Compound & Space group & Case & Method & Volume [Å3/atom] \\
\hline
La$_2$FeZnO$_6$ & R$\bar{3}$ & - & DFT (PBEsol) & 11.4 \\
AgBiF$_4$ & I4$_1$/amd & - & vdW-DF & 16.7 \\
Zr$_4$In & I4/m & - & DFT (r2SCAN) & 22.8 \\
HgSc₄As₄S & R3m & - & hybrid DFT (HSE06) & 28.0 \\
Hf$_2$TaRu & P4/mmm & - & DFT-LDA & 17.5 \\
Zr$_3$TaC & Pm$\bar{3}$m & - & SevenNet-l3i5 (machine-learned potential) & 19.5 \\
CaMoSe₄ & I4₁/a & - & DFT (PBEsol) & 26.6 \\
Ge3Sn6C & R3m & at 6 GPa & r2SCAN+SOC & 25.2 \\